Formula	Symmetry	System	Functional	Remark	Interaction energy of the pair (negative for attraction) [eV]
Pt$_{2}$Sn$_{4}$Ta$_{2}$PSe$_{15}$	P3m1, No. 156	far configuration	SevenNet-l3i5 (machine-learned potential)	doubtful: it includes the strain energy of another functional's geometry	0.644
Mg2Ac4Ni2O11N	Pm	far pair	r2SCAN+rVV10	doubtful: it includes the strain energy of another functional's geometry	-0.395